Calculations on Ca2Au3ZnGa4 (space group P-4m2) with r²SCAN yield a shear modulus of 21.8 GPa, a Young's modulus of 60.0 GPa, a Poisson ratio of 0.38, a density of 8.49 g/cm³, a hydrostatic bulk modulus of 79.2 GPa and a universal anisotropy index of 0.40.